Computed values

Compound  Symmetry  System  Method  Remark  Result
ordered Hg0.5Cd0.5Se0.5S0.5  No. 160  n-type carriers  r²SCAN + spin-orbit coupling  The undoped crystal's own electrons and holes change the coefficient by 10 μV/K or more up to 10¹⁸ per cm³ at 600 K and up to 10¹⁹ at 900 K, and the second set's often at heavier doping and lower temperature too. Those values hang on the gap, and on giving electrons and holes the same relaxation time. r2SCAN usually makes a gap too narrow. HSE06 gives these bands a gap of 0.58 eV  Seebeck coefficient (1e+18 cm⁻³ doping, 600 K) -133 μV K⁻¹; Seebeck coefficient (1e+19 cm⁻³ doping, 600 K) -88 μV K⁻¹
C16H22CdN4O8  No. 2  n-type carriers  r²SCAN + spin-orbit coupling  -  Seebeck coefficient (1e+18 cm⁻³ doping, 600 K) -693 μV K⁻¹; Seebeck coefficient (1e+19 cm⁻³ doping, 600 K) -495 μV K⁻¹; Seebeck coefficient (1e+20 cm⁻³ doping, 600 K) -296 μV K⁻¹; Seebeck coefficient (1e+21 cm⁻³ doping, 600 K) -89 μV K⁻¹
ordered Ba1.5Sr0.5NF  No. 8  free holes  r²SCAN + spin-orbit coupling  The undoped crystal's own electrons and holes change the coefficient by 10 μV/K or more up to 10¹⁸ per cm³ at 900 K, and the second set's often at heavier doping and lower temperature too. Those values hang on the gap, and on giving electrons and holes the same relaxation time. r2SCAN usually makes a gap too narrow. HSE06 gives these bands a gap of 2.14 eV; The holes are so heavy that they may hop rather than move in bands, which the calculation assumes  Seebeck coefficient (1e+18 cm⁻³ doping, 600 K) 865 μV K⁻¹; Seebeck coefficient (1e+19 cm⁻³ doping, 600 K) 666 μV K⁻¹; Seebeck coefficient (1e+20 cm⁻³ doping, 600 K) 468 μV K⁻¹; Seebeck coefficient (1e+21 cm⁻³ doping, 600 K) 269 μV K⁻¹
ordered Mg0.5Cd0.5S  No. 8  n-type carriers  r²SCAN + spin-orbit coupling  -  Seebeck coefficient (1e+18 cm⁻³ doping, 600 K) -402 μV K⁻¹; Seebeck coefficient (1e+19 cm⁻³ doping, 600 K) -212 μV K⁻¹; Seebeck coefficient (1e+20 cm⁻³ doping, 600 K) -71 μV K⁻¹
Li6Si2O7 (lithium pyrosilicate)  No. 113  n-type carriers  r²SCAN + spin-orbit coupling  -  Seebeck coefficient (1e+18 cm⁻³ doping, 600 K) -528 μV K⁻¹; Seebeck coefficient (1e+19 cm⁻³ doping, 600 K) -332 μV K⁻¹; Seebeck coefficient (1e+20 cm⁻³ doping, 600 K) -150 μV K⁻¹; Seebeck coefficient (1e+21 cm⁻³ doping, 600 K) -46 μV K⁻¹
CsTeF5  Pnma  holes  HSE06 + spin-orbit coupling  The holes are so heavy that they may hop rather than move in bands, which the calculation assumes  Seebeck coefficient (1e+18 cm⁻³ doping, 600 K) 816 μV K⁻¹; Seebeck coefficient (1e+19 cm⁻³ doping, 600 K) 618 μV K⁻¹; Seebeck coefficient (1e+20 cm⁻³ doping, 600 K) 419 μV K⁻¹; Seebeck coefficient (1e+21 cm⁻³ doping, 600 K) 219 μV K⁻¹
LaTiGe3  No. 194  n-type carriers  HSE06 + spin-orbit coupling  -  Seebeck coefficient (1e+18 cm⁻³ doping, 600 K) -14 μV K⁻¹; Seebeck coefficient (1e+19 cm⁻³ doping, 600 K) -14 μV K⁻¹; Seebeck coefficient (1e+20 cm⁻³ doping, 600 K) -14 μV K⁻¹; Seebeck coefficient (1e+21 cm⁻³ doping, 600 K) -16 μV K⁻¹
Nd4O4Se3  No. 38  n-type carriers  r²SCAN + spin-orbit coupling  -  Seebeck coefficient (1e+18 cm⁻³ doping, 600 K) -587 μV K⁻¹; Seebeck coefficient (1e+19 cm⁻³ doping, 600 K) -390 μV K⁻¹; Seebeck coefficient (1e+20 cm⁻³ doping, 600 K) -208 μV K⁻¹; Seebeck coefficient (1e+21 cm⁻³ doping, 600 K) -68 μV K⁻¹
D022 vanadium trialuminide  -  n-type carriers  r²SCAN + spin-orbit coupling  The undoped crystal's own electrons and holes change the coefficient by 10 μV/K or more up to 10²⁰ per cm³ at 300 K, up to 10²¹ at 600 K and up to 10²¹ at 900 K, and the second set's often at heavier doping and lower temperature too. Those values, of which some even have their sign reversed, hang on the overlap, and on giving electrons and holes the same relaxation time. HSE06 gives these bands no gap  Seebeck coefficient (1e+18 cm⁻³ doping, 600 K) 3 μV K⁻¹; Seebeck coefficient (1e+19 cm⁻³ doping, 600 K) 3 μV K⁻¹; Seebeck coefficient (1e+20 cm⁻³ doping, 600 K) -3 μV K⁻¹; Seebeck coefficient (1e+21 cm⁻³ doping, 600 K) -40 μV K⁻¹
DyMgIn  P-62m  electrons  r²SCAN + spin-orbit coupling  The undoped crystal's own electrons and holes change the coefficient by 10 μV/K or more up to 10²¹ per cm³ at 300 K, up to 10²¹ at 600 K and up to 10²¹ at 900 K, and the second set's often at heavier doping and lower temperature too. Those values hang on the overlap, and on giving electrons and holes the same relaxation time. r2SCAN can close a real gap. In the DFT code and without spin-orbit coupling, HSE06 gives these bands no gap  Seebeck coefficient (1e+18 cm⁻³ doping, 600 K) -27 μV K⁻¹; Seebeck coefficient (1e+19 cm⁻³ doping, 600 K) -27 μV K⁻¹; Seebeck coefficient (1e+20 cm⁻³ doping, 600 K) -28 μV K⁻¹; Seebeck coefficient (1e+21 cm⁻³ doping, 600 K) -32 μV K⁻¹
ordered Cd0.25Zn0.75Se  No. 215  free holes  HSE06 + spin-orbit coupling  -  Seebeck coefficient (1e+18 cm⁻³ doping, 600 K) 609 μV K⁻¹; Seebeck coefficient (1e+19 cm⁻³ doping, 600 K) 412 μV K⁻¹; Seebeck coefficient (1e+20 cm⁻³ doping, 600 K) 223 μV K⁻¹; Seebeck coefficient (1e+21 cm⁻³ doping, 600 K) 89 μV K⁻¹
YbMgSn  P-62m  holes  r²SCAN + spin-orbit coupling  The undoped crystal's own electrons and holes change the coefficient by 10 μV/K or more up to 10²¹ per cm³ at 300 K, up to 10²¹ at 600 K and up to 10²¹ at 900 K, and the second set's often at heavier doping and lower temperature too. Those values, of which some even have their sign reversed, hang on the overlap, and on giving electrons and holes the same relaxation time. r2SCAN can close a real gap; The holes are so heavy that they may hop rather than move in bands, which the calculation assumes  Seebeck coefficient (1e+18 cm⁻³ doping, 600 K) -114 μV K⁻¹; Seebeck coefficient (1e+19 cm⁻³ doping, 600 K) -114 μV K⁻¹; Seebeck coefficient (1e+20 cm⁻³ doping, 600 K) -115 μV K⁻¹; Seebeck coefficient (1e+21 cm⁻³ doping, 600 K) -127 μV K⁻¹
Bi3SbO7  No. 2  free holes  r²SCAN + spin-orbit coupling  -  Seebeck coefficient (1e+18 cm⁻³ doping, 600 K) 748 μV K⁻¹; Seebeck coefficient (1e+19 cm⁻³ doping, 600 K) 550 μV K⁻¹; Seebeck coefficient (1e+20 cm⁻³ doping, 600 K) 351 μV K⁻¹; Seebeck coefficient (1e+21 cm⁻³ doping, 600 K) 154 μV K⁻¹
PtSeO3  P21/m  holes  HSE06 + spin-orbit coupling  -  Seebeck coefficient (1e+18 cm⁻³ doping, 600 K) 767 μV K⁻¹; Seebeck coefficient (1e+19 cm⁻³ doping, 600 K) 569 μV K⁻¹; Seebeck coefficient (1e+20 cm⁻³ doping, 600 K) 372 μV K⁻¹; Seebeck coefficient (1e+21 cm⁻³ doping, 600 K) 185 μV K⁻¹
BaMgSnSb2  No. 36  n-type carriers  HSE06 + spin-orbit coupling  -  Seebeck coefficient (1e+18 cm⁻³ doping, 600 K) -8 μV K⁻¹; Seebeck coefficient (1e+19 cm⁻³ doping, 600 K) -9 μV K⁻¹; Seebeck coefficient (1e+20 cm⁻³ doping, 600 K) -12 μV K⁻¹; Seebeck coefficient (1e+21 cm⁻³ doping, 600 K) -26 μV K⁻¹
Cu3ScS3  R-3  holes  HSE06 + spin-orbit coupling  -  Seebeck coefficient (1e+18 cm⁻³ doping, 600 K) 661 μV K⁻¹; Seebeck coefficient (1e+19 cm⁻³ doping, 600 K) 463 μV K⁻¹; Seebeck coefficient (1e+20 cm⁻³ doping, 600 K) 275 μV K⁻¹; Seebeck coefficient (1e+21 cm⁻³ doping, 600 K) 106 μV K⁻¹